## ScPdZn4 in F-43m, neutral Sc vacancy, 24-atom cell, from the pure elements
r2SCAN meta-GGA results
formation energy: 1.08 eV

## Y3CuAl3Si2 in P31m, Cd substituting for Al, 1 in 9
HSE06 hybrid DFT results
DOS within ~0.4 eV of EF: 0.342 states/eV per atom

## cubic C4GeN8Si in P-43m, no. 215
MACE-MPA-0 (machine-learned potential) results
remark: doubtful: the cell and its end members may not have kept one structure
enthalpy of mixing ΔH_mix from the Pn-3m end members SiC2N4 and GeC2N4: 8.717 meV/atom

## tetragonal ordered Hf0.5Zr2.5In2 in P4/mmm, no. 123, (110) slab, d_slab = 6.6 Å
DFT (PBEsol) results
γ_surf: 1.53 J/m2

## rhombohedral potassium tantalate in R-3, no. 148, (11-20) slab, d_slab = 10.9 Å
vdW-DF-C09 results
VBM depth below vacuum: 6.22 eV

## cubic AlMnPtTi in F-43m, no. 216, (110) slab, d_slab = 6.3 Å
DFT-LDA results
E_vac − EF: 4.43 eV

## FeBi2HfO6 in P21/c, (010) surface, 12.0 Å film
TM results
remark: doubtful: it includes the strain energy of another functional's geometry
γ_surf: 1.01 J/m2

## ZrIrCuAl in F-43m, (110) surface, 8.9 Å film
WC results
E_vac − EF: 3.94 eV

## orthorhombic AuHfIn in Cmcm, no. 63
PET-OMAD-S (machine-learned potential) results
atomic volume: 21.1 Å3/atom

## Sr2HfTe4 in Pbam, (010) surface, 6.6 Å film
DFT-LDA results
conduction band minimum below the vacuum level: 3.96 eV

## SrLu2O4 in Cmcm, neutral Lu-on-Sr antisite, 28-atom cell, from the pure elements
PBEsol+D3(BJ) results
remark: doubtful: it includes the strain energy of another functional's geometry
formation energy: 0.82 eV

## hexagonal AlAuNb in P63/mmc, no. 194
vdW-DF-C09 results
DOS within ~0.4 eV of EF: 0.739 states/eV per atom

## monoclinic Hf2ScZn9 in C2/m, no. 12, (100) slab, d_slab = 8.4 Å
HSE06 hybrid DFT results
DOS within ~0.2 eV of EF: 0.434 states/eV per atom

## rhombohedral AlPt6Zn8 in R-3, no. 148, neutral hydrogen interstitial (H_i), 30-atom supercell
r²SCAN+SOC results
DOS within ~0.4 eV of EF: 0.357 states/eV per atom

## cubic HfO6RaSnSr in F-43m, no. 216, cesium dopant on a radium site (Cs_Ra), on 1 of 4 sublattice sites
DFT (PBEsol) results
substitution energy E_sub: 4.76 eV

## BaZrO3 in I4/mcm, Bi substituting for Zr, 1 in 8
DFT (PBEsol) results
remark: doubtful
net spin magnetisation per cell: 0.110 μB
largest on-site spin moment: 0.018 μB